## NbSI (F-43m)
r2SCAN+rVV10 results
density: 5.44 g/cm³
energy above competing phases: 10 meV/atom
cohesive energy: 4.81 eV/atom

## hexagonal TbMgCu (P-62m, hexagonal)
GGA-PBE results
bulk modulus: 59 GPa

## tetragonal TlW<sub>2</sub>Cl<sub>7</sub> (P4<sub>2</sub>/mmc, tetragonal)
r2SCAN+U+rVV10 results
formation energy: -1.04 eV/atom

## schreibersite (Fe<sub>2</sub>NiP)
GGA-PBE results
density: 7.57 g/cm³
cohesive energy: 4.91 eV/atom
states at Fermi level: 0.72 per eV per atom

## tetragonal CsGeIBr<sub>2</sub> (P4/mmm, tetragonal)
HSE results
computed band gap: 0.68 eV

## tetragonal CaLa<sub>2</sub>Cu<sub>2</sub>O<sub>6</sub> (I4/mmm, tetragonal)
r²SCAN results
density: 6.12 g/cm³
energy above competing phases: 11 meV/atom
cohesive energy: 5.71 eV/atom

## KMn(CO3)F (P-6c2)
r2SCAN+U results
magnetic moment: 0.00 μB/atom

## rhombohedral K<sub>3</sub>Cu<sub>3</sub>AlF<sub>12</sub> (R-3m, rhombohedral)
r2SCAN+rVV10 results
density: 2.80 g/cm³
energy above competing phases: 416 meV/atom
cohesive energy: 3.88 eV/atom

## trigonal ScSeBr (P3m1, trigonal)
HSE06, on r2SCAN+rVV10's cells results
change in the HSE06 band gap for 1% of stretch in the plane: 18 meV

## orthorhombic Cs<sub>2</sub>GeI<sub>4</sub> (Fmm2, orthorhombic)
DD-r2SCANH with spin-orbit coupling results
computed band gap: 1.63 eV

## LiCaP (Pnma)
GGA-PBE results
density: 2.26 g/cm³
energy above competing phases: -80 meV/atom
cohesive energy: 3.39 eV/atom

## hexagonal SrRu<sub>3</sub>Rh<sub>3</sub>As<sub>4</sub> (P-6m2, hexagonal)
GGA-PBE results
volume: 16.1 Å³/atom